DFT results

## cubic Pb$_{7}$SnS$_{8}$ (Fm$\bar{3}$m)
DFT (PBEsol) results
remark: without LO-TO splitting
maximum zone-center phonon frequency (no LO-TO splitting): 237 1/cm

## hexagonal NiLuZn (P$\bar{6}$2m)
r2SCAN meta-GGA results
remark: without LO-TO splitting
maximum zone-center phonon frequency (no LO-TO splitting): 224 1/cm

## tetragonal Ag$_{4}$Au$_{2}$TaNbS$_{8}$ (P$\bar{4}$m2), ε$_{biax}$ = -3% in the (001) plane
SevenNet-0+D3(BJ) (machine-learned potential) results
remark: without LO-TO splitting
maximum zone-center phonon frequency (no LO-TO splitting): 361 1/cm

## trigonal BTe (P$\bar{3}$m1)
DFT-LDA results
remark: without LO-TO splitting
maximum zone-center phonon frequency (no LO-TO splitting): 1009 1/cm

## rhombohedral Ga$_{3}$Al$_{5}$Sb$_{8}$ (R3m)
PET-OMAD-S (machine-learned potential) results
remark: without LO-TO splitting
maximum zone-center phonon frequency (no LO-TO splitting): 324 1/cm

## monoclinic Ga$_{3}$Al$_{2}$N$_{4}$P (Cm), ε$_{biax}$ = -1% in the (010) plane
r2SCAN meta-GGA results
remark: without LO-TO splitting
maximum zone-center phonon frequency (no LO-TO splitting): 711 1/cm

## rhombohedral MnSnO$_{3}$ (R$\bar{3}$), fixed MgSnO$_{3}$ cell
SevenNet-l3i5 (machine-learned potential) results
remark: without LO-TO splitting
maximum zone-center phonon frequency (no LO-TO splitting): 631 1/cm

## rhombohedral TiSiCSn (R3m)
HSE06 hybrid DFT results
remark: doubtful: the run may have ended in a false, metastable or unconverged electronic or spin state; without LO-TO splitting
maximum zone-center phonon frequency (no LO-TO splitting): 852 1/cm

## tetragonal Ga$_{2}$GeSe (I$\bar{4}$2d)
r2SCAN meta-GGA results
remark: without LO-TO splitting
maximum zone-center phonon frequency (no LO-TO splitting): 296 1/cm

## Ti3Pt2PdIn2Al (Amm2)
SevenNet-l3i5 (machine-learned potential) results
remark: without LO-TO splitting
maximum zone-center phonon frequency (no LO-TO splitting): 322 1/cm

## LaYV2O8 (I-4m2), at 3 GPa
DFT (PBEsol) results
remark: without LO-TO splitting
maximum zone-center phonon frequency (no LO-TO splitting): 910 1/cm

## LiHF2 (R-3m)
DFT (PBEsol) results
remark: doubtful: two programs disagree under PBEsol; without LO-TO splitting
maximum zone-center phonon frequency (no LO-TO splitting): 1703 1/cm

## tetragonal HfIr$_{2}$Ga (I4/mmm), ε$_{biax}$ = -1.6% in the (001) plane
PET-OMat-S (machine-learned potential) results
remark: without LO-TO splitting
maximum zone-center phonon frequency (no LO-TO splitting): 200 1/cm

## tetragonal HfPtO$_{4}$ (I4$_{1}$md), fixed GePtO$_{4}$ cell
HSEsol results
remark: without LO-TO splitting
maximum zone-center phonon frequency (no LO-TO splitting): 1026 1/cm

## monoclinic Sr$_{3}$Ca$_{3}$GeO$_{8}$ (C2/m), ε$_{biax}$ = +1.5% in the (001) plane
DFT (PBEsol) results
remark: without LO-TO splitting
maximum zone-center phonon frequency (no LO-TO splitting): 517 1/cm

## orthorhombic In$_{2}$Al$_{2}$N$_{3}$As (Pmm2), fixed Ga$_{2}$Al$_{2}$N$_{3}$As cell
r2SCAN meta-GGA results
remark: without LO-TO splitting
maximum zone-center phonon frequency (no LO-TO splitting): 772 1/cm

## cubic Ni$_{3}$AuIn$_{4}$ (Im$\bar{3}$m)
HSE06 hybrid DFT results
remark: without LO-TO splitting
maximum zone-center phonon frequency (no LO-TO splitting): 196 1/cm

## InAlN2 (Pmm2)
PET-OMAD-S (machine-learned potential) results
remark: without LO-TO splitting
maximum zone-center phonon frequency (no LO-TO splitting): 721 1/cm

## cubic Ba$_{4}$Ag (Pm$\bar{3}$m)
SevenNet-0 (machine-learned potential) results
remark: without LO-TO splitting
maximum zone-center phonon frequency (no LO-TO splitting): 127 1/cm

## monoclinic Ba$_{4}$Au$_{2}$AsP (P2/m)
DFT (PBEsol) results
remark: without LO-TO splitting
maximum zone-center phonon frequency (no LO-TO splitting): 191 1/cm

## orthorhombic HfTiPt$_{2}$W$_{2}$ (Imm2), fixed HfTiNi$_{2}$W$_{2}$ cell
PET-OMat-S (machine-learned potential) results
remark: without LO-TO splitting
maximum zone-center phonon frequency (no LO-TO splitting): 327 1/cm

## tetragonal CdSiN$_{2}$ (I$\bar{4}$2d), ε$_{biax}$ = +2.4% in the (001) plane
r2SCAN meta-GGA results
remark: without LO-TO splitting
maximum zone-center phonon frequency (no LO-TO splitting): 909 1/cm

## Ga3Al2Sb5 (R3m)
DFT (PBEsol) results
remark: without LO-TO splitting
maximum zone-center phonon frequency (no LO-TO splitting): 323 1/cm

## trigonal CuAu$_{2}$NiIn (P3m1), fixed CuAu$_{2}$AgIn cell
r2SCAN meta-GGA results
remark: without LO-TO splitting
maximum zone-center phonon frequency (no LO-TO splitting): 182 1/cm

## MgPbSSe (P-6m2)
DFT-LDA results
remark: without LO-TO splitting
maximum zone-center phonon frequency (no LO-TO splitting): 351 1/cm

## hexagonal ScCd$_{2}$ (P6/mmm)
HSE12s results
remark: without LO-TO splitting
maximum zone-center phonon frequency (no LO-TO splitting): 163 1/cm

## cubic BaMgZnAl (F$\bar{4}$3m), at 1.5 GPa
HSE06 hybrid DFT results
remark: without LO-TO splitting
maximum zone-center phonon frequency (no LO-TO splitting): 202 1/cm

## tetragonal RhCuGa$_{2}$ (I$\bar{4}$m2), fixed CoCuGa$_{2}$ cell
PET-OMat-S (machine-learned potential) results
remark: without LO-TO splitting
maximum zone-center phonon frequency (no LO-TO splitting): 247 1/cm

## rhombohedral Cd$_{2}$Zn$_{3}$SSe$_{4}$ (R3m)
DFT (PBEsol) results
remark: without LO-TO splitting
maximum zone-center phonon frequency (no LO-TO splitting): 315 1/cm

## orthorhombic Tl$_{2}$H$_{2}$I$_{3}$Br (Fmm2), ε$_{biax}$ = -0.5% in the (001) plane
PET-MAD-S 1.6 (machine-learned potential) results
remark: without LO-TO splitting
maximum zone-center phonon frequency (no LO-TO splitting): 1288 1/cm

## Ca2Cu2SiGe (P-6m2)
SevenNet-0 (machine-learned potential) results
remark: without LO-TO splitting
maximum zone-center phonon frequency (no LO-TO splitting): 291 1/cm

## orthorhombic Al$_{5}$P$_{4}$Sb (Imm2)
PET-MAD-S 1.6 (machine-learned potential) results
remark: without LO-TO splitting
maximum zone-center phonon frequency (no LO-TO splitting): 441 1/cm